Simulation summary

* bare Cu(111) versus methylated amorphous SiO2 (a model of SiOCH), with 2.8 Si-CH3 and 1.4 OH per nm², initial uptake of RuO4 after the inhibitor (dimethylamino)trimethylsilane (100 Pa; a full layer wherever it stays), precursor at 10 Pa: transition-state theory on optB88-vdW//r2SCAN+rVV10 (no better than guessing on published processes) (remark: r2SCAN+rVV10 missed its lab check on sticking probabilities; first steps on ideal surfaces, not a film's selectivity; one patch of a glass that a learned potential made; the slab may have a lower form; this approach missed its lab check on selectivity; uptake on Cu(111) may be too high; uptake on SiOCH is rough) lg of the substrate-to-substrate uptake rate ratio, Cu(111) divided by SiOCH, T = 150 °C 11.8, lg of the substrate-to-substrate uptake rate ratio, Cu(111) divided by SiOCH, T = 250 °C 11.1